Simulation summary

DFT-r2SCAN gives KNiGaF₆ in #149 a formation enthalpy of -2.77 eV/atom.
DFT-HSE06 predicts that AlSiSb in #156 (+3% biaxial strain in the (11-20) plane) has a calculated minimum direct band gap of 0.312 eV.
DFT-r2SCAN gives arsenopyrite-type iridium dinitride (+1% uniaxial strain along [010], other dimensions held) a reciprocal of the direction-averaged inverse hole effective mass of 0.379 m₀, a ΔE vs. the undeformed cell of 2.268 meV/atom and a stress along the uniaxial loading direction (positive for tension) of 8.217 GPa.
DFT-PBEsol predicts that Ti₃Co₃RhAl in #20 has an average volume per atom of 12.9 Å^3/atom.